* dimerized (100) surface of Si₀.₅Ge₀.₅ with (2×1) periodicity and one hydrogen atom adsorbed on each dimer atom, C atom (in CH3In; bonded to 3 H and In) of reacted InMe3 (split into CH3In (on Ge) and 2 × CH3 (on Si)), coverage = 0.82/nm2: r2SCAN ΔSCF on r2SCAN+rVV10 geometries (remark: not checked against measurements; one random arrangement of the alloy; other products may be lower) C 1s CLS (ref.: C bonded to 3 H and In in InMe3 gas) -1.04 eV, initial-state part of the C 1s shift (relative to C bonded to 3 H and In in gaseous InMe3) 0.84 eV, final-state (screening) part of the C 1s shift (relative to C bonded to 3 H and In in gaseous InMe3) -1.88 eV